Computed values

one potassium atom on free-standing monolayer 1H-WS₂ with a vacancy of one tungsten and all its six sulfur neighbours, at its adsorption site by r2SCAN+rVV10 → electrons lost by K according to Bader charge analysis 0.86 e, m_Hirshfeld(K) 0.01 Bohr magnetons, net spin moment 1 Bohr magnetons, r_min(K–S) 3.31 Å, r_min(K–W) 3.96 Å
interstitially incorporated K in H-containing amorphous SiOCN (11% H), charge state +1, averaged over the lowest-energy site in each cell by r²SCAN (remark: the glass is a bond-switching model) → electrons lost by K according to Bader charge analysis 0.91 e, net spin moment 0 Bohr magnetons
an extra K atom in phosphosilicate glass with one P to eight Si, charge +1, mean over cells by r²SCAN (remark: the glass is a bond-switching model) → Bader charge of K in the initial-state minimum before the hop 0.91 e, total magnetization at the starting point of the migration path 0 Bohr magnetons, distance from K to its nearest atom at the start of migration 2.60 Å, E_strain of the glass (initial state of migration) 0.36 eV
K adatom on free-standing 1L 1H-MoSe₂ with one V_Mo point defect, at its adsorption site by r2SCAN+rVV10 → electrons lost by K according to Bader charge analysis 0.88 e, m_Hirshfeld(K) 0.01 Bohr magnetons, net spin moment 3 Bohr magnetons, r_min(K–Se) 3.13 Å